Simulation summary

Hf8B3Te6 in R-3m / r2SCAN+rVV10 (remark: the magnetic order is undecided) / largest atomic moment 0.19 μB / magnetisation 0.03 T / size of the spin polarisation at Fermi level 14 % / lead of parallel spins over the best other order 3.8 meV per magnetic atom
Rb3Mo2Br9 in R3m / r2SCAN+rVV10 / largest atomic moment 1.88 μB / magnetisation 0.00 T
Tl3V2Br9 in P63/mmc / r2SCAN+U+rVV10 / largest atomic moment 1.81 μB / magnetisation 0.00 T / lead of parallel spins over the best other order -1 meV per magnetic atom
Co5O8H2 in P2/m / r2SCAN+U / largest atomic moment 2.58 μB / magnetisation 0.00 T / lead of parallel spins over the best other order -16 meV per magnetic atom
LaFeO4 in I4_1/amd / r2SCAN+U (remark: the magnetic order is undecided) / largest atomic moment 2.38 μB / magnetisation 0.39 T / lead of parallel spins over the best other order 0.0 meV per magnetic atom
Hg3Mn2Te2Cl6 in P-3m1 / r2SCAN+rVV10 / largest atomic moment 4.43 μB / magnetisation 0.00 T / lead of parallel spins over the best other order -30 meV per magnetic atom
Ti2VO5 in Cmcm / r2SCAN+U / largest atomic moment 1.80 μB / magnetisation 0.38 T / size of the spin polarisation at Fermi level 100 % / lead of parallel spins over the best other order 26 meV per magnetic atom
Mn2OCl2 in P-3m1 / r2SCAN / largest atomic moment 4.25 μB / magnetisation 0.00 T / lead of parallel spins over the best other order -67 meV per magnetic atom
Ba2YIrO6 in Fm-3m / r2SCAN / largest atomic moment 0.86 μB / magnetisation 0.16 T / size of the spin polarisation at Fermi level 100 % / lead of parallel spins over the best other order 20 meV per magnetic atom
VReCl6 in P-31m / r2SCAN+U / largest atomic moment 2.26 μB / magnetisation 0.00 T / lead of parallel spins over the best other order -160 meV per magnetic atom
Mg2Zr in I4/mmm / r2SCAN (remark: the magnetic order is undecided) / largest atomic moment 0.52 μB / size of the spin polarisation at Fermi level 10 %
CsSnVF6 in Imma / r2SCAN+U / largest atomic moment 1.52 μB / magnetisation 0.00 T / lead of parallel spins over the best other order -6 meV per magnetic atom
MgMnS2 in R-3m / r2SCAN+rVV10 / largest atomic moment 4.36 μB / magnetisation 0.00 T / lead of parallel spins over the best other order -28 meV per magnetic atom
CeBeB5 in I4/mmm / r2SCAN / largest atomic moment 0.87 μB / magnetisation 0.00 T / size of the spin polarisation at Fermi level 0.0 % / lead of parallel spins over the best other order -5 meV per magnetic atom
HfMnSb2 in P-3m1 / r2SCAN+rVV10 / largest atomic moment 4.02 μB / magnetisation 0.53 T / size of the spin polarisation at Fermi level 8 % / lead of parallel spins over the best other order 21 meV per magnetic atom
Sc2Sb in P4/nmm / r2SCAN (remark: the magnetic order is undecided) / largest atomic moment 0.32 μB / magnetisation 0.07 T / size of the spin polarisation at Fermi level 11 % / lead of parallel spins over the best other order 1.9 meV per magnetic atom
KCoCl3 in C2/c / r2SCAN+rVV10 / largest atomic moment 2.49 μB / magnetisation 0.00 T / lead of parallel spins over the best other order -94.8 meV per magnetic atom
CdFe2OCl6 in R-3 / r2SCAN+U / largest atomic moment 3.54 μB / magnetisation 0.00 T / lead of parallel spins over the best other order -196 meV per magnetic atom
Mn5Cl8 in P-3m1 / r2SCAN+U+rVV10 / largest atomic moment 4.49 μB / magnetisation 0.20 T
C14 TaCo2 / r2SCAN / largest atomic moment 1.70 μB / magnetisation 0.96 T / size of the spin polarisation at Fermi level 10 % / lead of parallel spins over the best other order 2 meV per magnetic atom
Ba2NbVO6 in I4/mmm / r2SCAN+U / largest atomic moment 1.49 μB / magnetisation 0.00 T / lead of parallel spins over the best other order -35 meV per magnetic atom
Eu2RhPd in P2_1/m / r2SCAN (remark: the magnetic order is undecided) / largest atomic moment 6.77 μB / magnetisation 1.60 T / size of the spin polarisation at Fermi level 71 % / lead of parallel spins over the best other order 4 meV per magnetic atom
GdPdAl2 in Cmcm / r2SCAN / largest atomic moment 7.15 μB / magnetisation 1.14 T / size of the spin polarisation at Fermi level 44 % / lead of parallel spins over the best other order 24 meV per magnetic atom
CuNi2O3 in Cmcm / r2SCAN / largest atomic moment 1.54 μB / magnetisation 0.00 T / lead of parallel spins over the best other order -48 meV per magnetic atom